Computed values

1. GeSiSn2 (space group Pmm2): r2SCAN+SOC average DOS within approximately ±0.4 eV of the Fermi level 0.061 states/eV per atom
2. Ge2Si2TiZr (space group C2): r2SCAN average DOS within approximately ±0.4 eV of the Fermi level 0.336 states/eV per atom
3. Pt2Bi3Sb (space group R-3), Cd substituting for Sb, 1 in 4: r2SCAN average DOS within approximately ±0.4 eV of the Fermi level 0.384 states/eV per atom
4. C2MoTa (space group P-6m2), Nb substitutional on Ta, 1 out of 9: PBEsol average DOS within approximately ±0.4 eV of the Fermi level 0.476 states/eV per atom
5. HfZrS3Te (space group P3m1), neutral S vacancy (site 1 of 3), 24-atom cell: optB88-vdW average DOS within approximately ±0.4 eV of the Fermi level 0.410 states/eV per atom
6. CaMnSi (space group P4/nmm), Al substitutional on Si, 25% Al-doped: rVV10 average DOS within approximately ±0.4 eV of the Fermi level 0.765 states/eV per atom, electron spin polarization in an energy window around E_F -26.20 %, total spin moment per cell 7.943 μB, maximum site-projected spin moment 1.998 μB
7. Cd2SSe (space group R-3m), neutral Se vacancy, 28-atom supercell: r2SCAN average DOS within approximately ±0.4 eV of the Fermi level 0.127 states/eV per atom
8. AuHf2 (space group I4/mmm): RPBE average DOS within approximately ±0.4 eV of the Fermi level 0.498 states/eV per atom
9. TiW12Zr (space group Cmmm): r2SCAN average DOS within approximately ±0.4 eV of the Fermi level 0.542 states/eV per atom, enthalpy of mixing ΔH_mix from the Fmmm end members TiW6 and ZrW6 2.339 meV/atom
10. C3GeSi3Sn (space group Pm), B substitutional on C (site 1 of 6), 8.33% B-doped: r2SCAN average DOS within approximately ±0.4 eV of the Fermi level 0.060 states/eV per atom
11. Ti5NbN6 (space group P-3m1): revPBE average DOS within approximately ±0.4 eV of the Fermi level 0.435 states/eV per atom
12. rutile iridium oxide, neutral Ir vacancy, 24-atom supercell: PBE average DOS within approximately ±0.4 eV of the Fermi level 0.571 states/eV per atom
13. Al6Cu3IrRu4 (space group Amm2): optB88-vdW average DOS within approximately ±0.4 eV of the Fermi level 0.470 states/eV per atom
14. CsCl-type RuZr, neutral Zr-on-Ru antisite defect, 32-atom supercell: PBEsol average DOS within approximately ±0.4 eV of the Fermi level 0.496 states/eV per atom
15. rutile vanadium dioxide (space group P4_2/mnm), W substitutional on vanadium, 1 out of 8: r2SCAN average DOS within approximately ±0.4 eV of the Fermi level 0.357 states/eV per atom, electron spin polarization in an energy window around E_F 99.38 %, total spin moment per cell 9 μB, maximum site-projected spin moment 1.137 μB
16. AgAl2Cu (space group Pmm2), In substitutional on Ag, 12.5% In-doped: PBE average DOS within approximately ±0.4 eV of the Fermi level 0.311 states/eV per atom